Compound; Space group; System; Method; Remark; Result
Ge-Si bond breaking by HF₂⁻(aq) in SiGe modeled as a Ge(SiH₃)(OH)F-SiH₃ cluster; -; 3 further explicit waters, etchant at 1 mol/L, an alternative to the lowest path found, associative path; LC-ωPBE-D3(BJ)/SMD//B3LYP-D4; "this method missed its lab check; rough, as a constrained structure stands in for a saddle; ωB97M-V's barriers for Ge and SiGe are far above those from measured etch rates"; activation free energy at 25 °C (largest rise from the reactants or any earlier minimum) 153.5 kJ mol⁻¹
gas-phase addition MoO2(acac)2 + BCl3 → MoO(BCl2O)(acac)2Cl; -; acac: acetylacetonate; ωB97X-D3(BJ); -; "Hirshfeld (stockholder) charge of molybdenum in the product 0.95 e; Hirshfeld (stockholder) charge of boron in the product 0.19 e"
hydroxylated α-Al2O3(0001), with 15.3 bridging OH per nm²; -; "band of the Al-O stretch of OH bonded to two Al (mixed with the bend of OH bonded to two Al; the lower in wavenumber of 2 such; one mode per cell) at the reacting site after the step O-H* + Hf(MeCp)2Me(OMe) → O-Hf(MeCp)2(OMe)* + CH4, 1.4 nm² cell"; rev-vdW-DF2; "not checked against measurements; the product may have lower forms; less sure, as it couples to atoms that were held"; per-cell infrared absorption intensity for light polarized normal to the surface 8.4 km/mol
the reaction MoOF4* → MoOF3* + F* on Mo(110) precovered with 10.7 CO per nm²; -; 1.12 nm² cell; harmonic transition-state theory on optB88-vdW//rev-vdW-DF2; "the same calculation in rev-vdW-DF2 missed its lab check on clean surfaces' barriers; any barrier to entering the layer is left out; may be too fast, as any rise to the separated fragments isn't counted"; common logarithm of the reaction probability per surface collision from the gas phase at 300 °C, layer blocking not included -0.2
GaSb (F-43m) with O on 6.25% of the Sb sites (1.1×10²¹ cm⁻³); -; periodic array of neutral dopants, at the undoped r2SCAN+rVV10 lattice, site symmetry 3m, no spin-orbit coupling; r²SCAN; "not checked against measurements; another form is close in energy, and other methods may prefer it; its carriers are neither clearly free nor bound"; "VBM shift upon doping, with host-core alignment -0.207 eV; VBM spectral weight 75 %; O-projected weight of the valence-band edge 1.8 %"
Ti(N(CH3)2)2Cl2 adsorbed on Al-terminated Al3Ti(110) precovered with 7.1 CH3 per nm²; -; 1.4 nm² cell; rev-vdW-DF2; "this method missed its lab check on clean surfaces; an adsorbed state may be short-lived; the layer has a lower arrangement that the search missed; the layer is metastable; it binds differently on the clean surface"; ΔE_ads relative to the clean surface (positive = weaker adsorption) 1.71 eV
amorphous Si₂N₂O with NH₂, OH and NH surface densities of 1.7, 3.4 and 3.4 nm⁻², respectively; -; etch step (*NH)2(*O)Si(OH) + H2O(g) + H2O(g) → (*NH)2Si(OH)2 + *OH + H2O(g) (H2O breaking the Si-O back bond, with a second H2O as the proton's relay), at the Si that starts bonded to O at 1.62, O at 1.66, N at 1.70 and N at 1.73 Å, whose 1.66 Å bond breaks, 1.18 nm² cell; HSE06-D3(BJ)//r²SCAN+rVV10; "not checked against measurements; its edge-sharing tetrahedra may be unusually reactive; one patch of a glass that a learned potential made; one site of one small amorphous model; the surface is metastable, as it has a lower form"; "relative energy of the separated products (separated reactants = 0) -0.37 eV; energy of the adsorbed products relative to the separated reactants -0.91 eV; desorption energy of the gas-phase product 0.54 eV"
wurtzite BeO; P63mc; P on Be's site; HSE06; "an unsure finite-size correction; the host's gap may be too narrow"; "transition level ε(3-/5-) measured from the VBM 8.65 eV; transition level ε(3-/5-) measured down from the CBM 0.92 eV"